Calculated properties

PBEsol+D3(BJ) run on MgS2 (space group Pa-3), +1% biaxial strain in the (001) plane finished: computed bandgap = 2.31 eV
HSE12 run on MgGaAlSeS₂Te (space group P1), +1.6% biaxial strain in the (001) plane finished: computed bandgap = 3.26 eV